## single Cd atom on free-standing monolayer 1H-MoSe₂ with one Se of the top layer substituted by O, at the transition state for passing through
r2SCAN+rVV10 results
shortest Cd-Mo distance: 2.56 Å
deformation energy of the sheet: 5.77 eV